First-principles data

## reaction NH₃* + O* → NH₂* + OH* on the Ir(100) surface
optB88-vdW//rev-vdW-DF2 results
remark: the same calculation in rev-vdW-DF2 missed its lab check; a lower minimum lies just before the saddle
activation barrier from the separately adsorbed reactants: 0.52 eV

## the reaction Rh(CH2CHCH2)* + O* → Rh(CH2CHCH)* + OH* on Rh(100)
RPBE//rev-vdW-DF2 results
activation barrier from the separately adsorbed reactants: 0.92 eV

## reaction N₂H₄* + I* → NH₂NH* + HI* on Mo(321) precovered with 5.4 I per nm², 1.11 nm² surface supercell
r2SCAN+rVV10//rev-vdW-DF2 results
remark: the same calculation in rev-vdW-DF2 missed its lab check on clean surfaces' barriers; the layer rearranges into a higher form than its reference, and a lower one may exist
activation barrier from the separately adsorbed reactants: 1.48 eV
reverse activation barrier from the separately adsorbed products: 0.32 eV

## reaction Ru(CH2CHCH2)2(cod)* + O* → Ru(cyclo[CCH2CH2CHCHCH2CH2CH])(CH2CHCH2)2* + OH* on Ru(0001) precovered with 7.5 O per nm², 1.59 nm² cell, cod: 1,5-cyclooctadiene
r2SCAN+rVV10//rev-vdW-DF2 results
remark: the same calculation in rev-vdW-DF2 missed its lab check on clean surfaces' barriers; the barrier may be too high, as the path starts above the reactants' lowest state
activation barrier from the separately adsorbed reactants: 1.91 eV